Simulation summary

Compound  Symmetry  System  Theory  Surface energy [J/m2]
tetragonal Hf2RhAu3  P4mm  (110) surface plane, t_film = 9.8 Å  PET-OMat-S (machine-learned potential)  1.33
HfZrGe2  Pmc21  (110) surface, 9.4 Å film  PBEsol  1.96
tetragonal tristrontium aluminate  I4/mmm  (101) surface plane, t_film = 11.0 Å  PBEsol  0.98
orthorhombic WSi2C3  Imm2  (100) surface plane, t_film = 7.6 Å  r²SCAN  1.98
hexagonal ordered TaW0.5Mo0.5P2  P-6m2  (11-20) surface plane, t_film = 4.9 Å  r²SCAN  2.28
orthorhombic FrAuSe  Cmcm  (100) surface plane, t_film = 7.3 Å  r2SCAN+D4  0.21
tetragonal Sc2HfIn  P4/mmm  (110) surface plane, t_film = 4.6 Å  PET-OMat-S (machine-learned potential)  1.06
cubic MnAuCuAl  F-43m  (110) surface plane, t_film = 6.5 Å  MACE-MPA-0 (machine-learned potential)  1.13